Formula; Space group; Case; Functional; Remark; Result
TiN; Fm-3m; [11-2]-oriented open step on the titanium-terminated (111) face, unreconstructed, one layer high, from the vicinal (375) surface with terraces 7.4 Å wide, lowest-energy edge termination in PBEsol at midway chemical potentials, whose least coordinated atom is Ti with 3 neighbours, with 1 more N atom per period than the crystal and its terraces would have; LDA on rescaled PBEsol geometries; "the same calculation in r2SCAN+rVV10 missed its lab check; the unreconstructed terrace may be unstable against steps"; "step formation energy per period at chemical potentials midway between the elemental limits -964 meV; step formation energy β per unit length (chemical potentials halfway between the elemental limits) -188.3 meV/Å; step formation energy per period in the Ti-rich limit (μ_Ti of pure Ti) 1214 meV; step formation energy per period in the N-rich limit (μ_N of pure N) -3143 meV"
W; Im-3m; [010] step on the (100) surface, unreconstructed, one layer high, from the vicinal (901) surface with terraces 14.2 Å wide; r²SCAN+rVV10 on rescaled PBEsol geometries; "this method missed its lab check; not converged with the slab's thickness or the k-mesh; the unreconstructed terrace may be unstable against steps"; "step energy per repeat unit along the edge -120 meV; step line energy -38.0 meV/Å"
Co; Fm-3m; open step along [11-2] on the (111) surface, unreconstructed, one layer high, from the vicinal (354) surface with terraces 9.8 Å wide; RPBE on rescaled PBEsol geometries; the same calculation in r2SCAN+rVV10 missed its lab check; "step energy per repeat unit along the edge 765 meV; step line energy 175.8 meV/Å"
MoSi2; -; step along [1-10] on the (110) surface, C11b structure, unreconstructed, one layer high, from the vicinal (3 3 -2) surface with terraces 11.7 Å wide, third lowest-energy edge termination in PBEsol at midway chemical potentials, whose least coordinated atom is Mo with 5 neighbours, with 1 fewer Si atom per period than the crystal and its terraces would have; LDA on rescaled PBEsol geometries; the same calculation in r2SCAN+rVV10 missed its lab check; "step formation energy per period at chemical potentials midway between the elemental limits 1573 meV; step formation energy β per unit length (chemical potentials halfway between the elemental limits) 349.7 meV/Å; step formation energy per period in the Mo-rich limit (μ_Mo of pure Mo) 1137 meV; step formation energy per period in the Si-rich limit (μ_Si of pure Si) 2009 meV"
Pt; Fm-3m; [011] step on the (100) surface, unreconstructed, one layer high, from the vicinal (5 -1 1) surface with terraces 6.9 Å wide; r²SCAN+rVV10 on rescaled PBEsol geometries; "this method missed its lab check; not converged with the slab's thickness or the k-mesh"; "step energy per repeat unit along the edge 48 meV; step line energy 17.3 meV/Å"
Ni; Fm-3m; step along [010] on the (100) surface, unreconstructed, one layer high, from the vicinal (401) surface with terraces 6.9 Å wide; DFT (PBEsol); the same calculation in r2SCAN+rVV10 missed its lab check; "step energy per repeat unit along the edge 402 meV; step line energy 116.1 meV/Å"
Rh; Fm-3m; [1-10] step on the (110) surface, unreconstructed, one layer high, from the vicinal (3 3 -1) surface with terraces 5.7 Å wide; r²SCAN+rVV10 on rescaled PBEsol geometries; "this method missed its lab check; not converged with the slab's thickness or the k-mesh; run without spin, though a magnetic state lies lower"; "step energy per repeat unit along the edge 19 meV; step line energy 7.0 meV/Å"